formula, symmetry, case, method, remark, result
VNbCN, C2/m, at 3 GPa, PBEsol+DMFT, -, largest lasting moment of a d shell in the paramagnet 0.183 μB; largest instantaneous moment of a d shell 1.772 μB; mass enhancement of the quasiparticles 1.245
Li2GeCl4, #139, on the lattice of Li2GeBr4, rev-vdW-DF2, -, mean electron effective mass 0.33 m_e
Hg3ZnS2Se2, #156, "+1% uniaxial strain along [1-100], other dimensions held", r2SCAN meta-GGA, -, "energy relative to the unstrained cell 0.514 meV/atom; uniaxial stress, positive in tension 0.703 GPa"
CrZr2NbN4, I-4m2, -, PET-OMat-S (machine-learned potential), -, shear modulus (Hill average) 104.3 GPa; Young's modulus (Hill average) 276.4 GPa; elastic constant C11 490.0 GPa; elastic constant C12 147.5 GPa; elastic constant C13 145.7 GPa; elastic constant C33 516.8 GPa
PbHg2MgTe4, #160, -, DFT-LDA, -, volume 36.1 Å³/atom
C7H5P, #7, "+1% uniaxial strain along [010], other dimensions held", HSE06+BSE, -, energy of the lowest bright exciton 2.806 eV
3R-molybdenum diselenide, -, -, r2SCAN+D3(BJ), -, volume 20.5 Å³/atom
La2Mn2O5, #55, -, MACE-MPA-0 (machine-learned potential), doubtful: it relaxed to a cell whose proportions differ from the given one's by over 8%, lowest optical phonon at the zone centre (negative if imaginary) 51.60 cm⁻¹
Sc3Hf2TaCo6, Cmmm, on the lattice of Sc3Hf2TaIr6, r2SCAN+rVV10, -, density of states within about 0.4 eV of the Fermi level 0.441 states/eV per atom; spin polarisation near the Fermi level 46.35 %; largest spin moment on one atom 1.368 μB
CsRhSe2, #166, -, DFT (PBEsol), -, volume 24.7 Å³/atom
Ni5CuSb2, #160, R3m order with 25% unlike pairs, optPBE-vdW, doubtful: it includes the strain energy of another functional's geometry, formation energy 0.02 eV/atom
Cd2HgSe2Te, #8, -, PET-OMat-S (machine-learned potential), -, volume 32.3 Å³/atom
La2MnAlO6, P4/mmm, -, r2SCAN meta-GGA, -, volume 11.4 Å³/atom
C12H4F4Cl2O2, #2, at 1 GPa, M06-SX, -, calculated band gap 2.54 eV
Ti4O5, I4/m, -, PET-OMat-S (machine-learned potential), -, volume 10.2 Å³/atom
ScAl6GaN8, #156, -, PET-MAD-S 1.6 (machine-learned potential), -, volume 11.0 Å³/atom